DFT results

## AuAsTe in Pca2₁
v2-sregTM results
theoretical E_g: 0.40 eV

## V₃Co₁₃ in Amm2, neutral Co(V) center (next to 10 Co and 2 V), 32-atom cell, V-rich growth conditions
MACE-MPA-0 (machine-learned potential) results
energy of formation: 0.15 eV

## InGa₄AlAs₆ in P3
PBEsol results
volume: 23.6 Å³/atom

## Mn₃Ni(101̄0) in P6₃/mmc, 8.5 Å slab
r²SCAN results
density of states N(E) averaged over approximately E_F ± 0.2 eV: 0.876 states/eV per atom

## Rb₄Zn₂PbSn in Amm2, neutral V(Sn) center, 32-atom host supercell, chemical potentials taken from the elemental phases
r²SCAN+rVV10 results
energy of formation: 2.20 eV

## MgP₄ in P2₁/c
PET-OMat-S (machine-learned potential) results
E_f: -0.33 eV per atom

## ordered Cd₀.₅Hg₀.₂₅Zn₀.₂₅S in P1, neutral Fᵢ center, periodic cell with 32 atoms
HSE06 results
theoretical widest DOS gap near the Fermi level E_F: 1.796 eV
theoretical energy of the lowest unoccupied state relative to the highest occupied state: 0.000 eV

## Ca₃Zn₂Ga in P3̄m1
MACE-MPA-0 (machine-learned potential) results
C44: 21.47 GPa
VRH Poisson's ratio: 0.193
longitudinal wave velocity of the polycrystalline aggregate: 4.182 km s⁻¹
polycrystalline transverse sound velocity: 2.580 km s⁻¹
Debye characteristic temperature from elastic data: 290.1 K

## Cs₂NaVO₄(010) in P2₁/m, 9.2 Å slab
PBEsol results
theoretical minimum direct band gap: 3.582 eV

## monoclinic K₃Sb₂ in C2/c, substitutional rubidium impurity at the potassium site (14-fold site), substitution level 1/18
HSE06 results
density of states N(E) averaged over approximately E_F ± 0.4 eV: 0.607 states/eV per atom

## ordered Cd₀.₁₂₅Zn₀.₈₇₅Se₀.₁₂₅Te₀.₈₇₅ in P1, Bi(Te) center (site 2 of 7), 1 of 14 replaced
HSE06 results
theoretical widest DOS gap near the Fermi level E_F: 1.233 eV
theoretical energy of the lowest unoccupied state relative to the highest occupied state: 0.000 eV

## V₂GaC(101̄0) in P6₃/mmc, 12.6 Å slab
rev-vdW-DF2 results
density of states N(E) averaged over approximately E_F ± 0.2 eV: 0.765 states/eV per atom

## CdZn₂STe₂(112̄0) in P3m1, 6.4 Å slab
r²SCAN results
E_surf: 0.37 J m-2

## ScTi₂Zn₆(101̄0) in P6/mmm, 12.7 Å slab
r²SCAN+rVV10 results
WF: 4.71 eV

## VW₃CN₃ in P3m1, neutral Vac(C) center, periodic cell with 32 atoms
PBEsol+DMFT results
maximum PM-phase persistent d-shell moment: 0.174 μB
largest instantaneous d-shell magnetic moment: 1.758 μB

## Pb₄CdTe₃S₂ in Imm2
PBEsol results
E_f: -0.37 eV per atom